formula & symmetry & functional & strongest IR peak position [cm^-1] & band strength A of the most intense IR absorption [km/mol] & total IR intensity [km/mol] & highest polar LO phonon frequency [cm^-1] \\
\hline
monoclinic C4H5LiO6 (lithium bitartrate) & P2_1 & r²SCAN+rVV10 and r²SCAN & 2837 & 3056 & 11376 & 3463 \\